Simulation summary

bare Ru(0001), band of the C-C stretch of CH bonded to two C and Co (the lower in wavenumber of 2 such; one mode per cell) at the reacting site after the step CoCp(CO)2 → Co(C5H5)(CO)* + CO*, 1.0 nm² cell
functional: r²SCAN+rVV10
remark: not checked against measurements; the product may have lower forms
infrared intensity (per cell, field normal to the surface): 0.6 km/mol

hydroxylated hexagonal La2O3(0001), with 10.0 OH per nm², band of the bend of OH bonded to three La (the highest in wavenumber of 3 such; one mode per cell) at the reacting site after the step O-H* + HfCl4 → O-HfCl3* + HCl, 1.2 nm² cell
functional: PBEsol
remark: not checked against measurements; one of several forms of this termination; the product may have lower forms
infrared intensity (per cell, field normal to the surface): 0.2 km/mol

AlN(10-10) with 1 ML NH2 atop surface Al and 1 ML H atop surface N (one per site), band of the Al-N stretch of NH2 bonded to Al and Hf (one mode per cell) at the reacting site before the step N-H* + N-Hf(NH2)3* → (N)2Hf(NH2)2* + NH3 (earlier: HfCl4 binds at N-H and loses Cl as HCl, then NH3 replaces the grafted group's Cl with NH2, releasing HCl (three times)), 0.9 nm² cell
functional: PBEsol
remark: not checked against measurements; another conformer than in r2SCAN+rVV10; rough, from few k-points
infrared intensity (per cell, summed over both in-plane directions): 19 km/mol

pristine Mo(110), band of the C-H stretch of CH3 bonded to three Mo (one mode per cell) at the reacting site before the step Me* → CH2* + H* (earlier: Me is adsorbed alone), 1.1 nm² cell
functional: rev-vdW-DF2
remark: not checked against measurements
infrared intensity (per cell, field normal to the surface): 0.1 km/mol

α-cristobalite SiO2(101) with 4.9 single silanols per nm², band of the antisymmetric Ti-Cl stretch of Cl bonded to Ti (mixed with the bend of OH bonded to Hf and Ti; Hf-O stretch of OH bonded to Hf and Ti; the higher in wavenumber of 2 such; one mode per cell) at the reacting site after the step Hf-O-H* + TiCl4 → Hf-O-TiCl3* + HCl (earlier: HfCl4 binds at O-H and loses Cl as HCl, then H2O replaces the grafted group's Cl with OH, releasing HCl (three times)), 1.6 nm² cell
functional: PBEsol
remark: not checked against measurements; the product may have lower forms; rough, from few k-points
infrared intensity (per cell, summed over both in-plane directions): 7.7 km/mol

hydroxylated α-Al2O3(0001), with 15.3 bridging OH per nm², band of the bend of OH bonded to two Al (mixed with the bend of OH bonded to two Al and Hf; the lower in wavenumber of 2 such; one mode per cell) at the reacting site after the step O-H* + HfBr4 → O-HfBr3* + HBr, 1.4 nm² cell
functional: r²SCAN+rVV10
remark: not checked against measurements; the product may have lower forms
infrared intensity (per cell, field normal to the surface): 22 km/mol

(0001)-oriented β-Si3N4 with 6.0 NH2 and 6.0 NH surface species per nm², band of the Si-N stretch of NH2 bonded to Si (mixed with the rock of NH2 bonded to Si; one mode per cell) at the reacting site after the step N-MoCl4* + NH3 → N-MoCl3(NH2)* + HCl (earlier: MoCl5 binds at N-H and loses Cl as HCl; one surface proton had also moved), 1.5 nm² cell
functional: PBEsol
remark: not checked against measurements; the product may have lower forms
infrared intensity (per cell, field normal to the surface): 1.6 km/mol

a-InGaZnO4 terminated by OH at an areal density of 6.9 nm⁻², band of the bend of OH bonded to Ga and In (the 3rd highest in wavenumber of 3 such; one mode per cell) at the reacting site after the step O-H* + MoO2Cl2 → O-MoO2Cl* + HCl, 1.2 nm² cell
functional: PBEsol
remark: not checked against measurements; one small patch, and a learned potential made the glass; the product may have lower forms; rough, from few k-points
infrared intensity (per cell, summed over both in-plane directions): 61 km/mol